{"compound": "AlN", "system": "gallium-for-aluminum substitution complexed with a nitrogen self-interstitial, charge +1, spin 1, about Cs symmetry, nucleus: Al with 4 N at 1.86 to 1.90 Å, 5.28 Å from the atom with the most spin, mean of 2 alike", "method": "DD-PBE0 on HSE06 geometries", "remark": "the isotropic part lacks core polarization", "a_iso(²⁷Al) [MHz]": 4.71, "²⁷Al anisotropic hyperfine constant b (A∥ = a + 2b) [MHz]": 0.48}
{"compound": "sapphire (Al₂O₃)", "system": "gallium-for-aluminum substitution complexed with a magnesium-for-aluminum substitution, charge 0, spin 1/2, about C1 symmetry, nucleus: Al with 6 O at 1.83 to 2.00 Å, 1.95 Å from the atom with the most spin", "method": "HSE", "remark": "the isotropic part lacks core polarization", "a_iso(²⁷Al) [MHz]": -13.5, "²⁷Al anisotropic hyperfine constant b (A∥ = a + 2b) [MHz]": 0.89}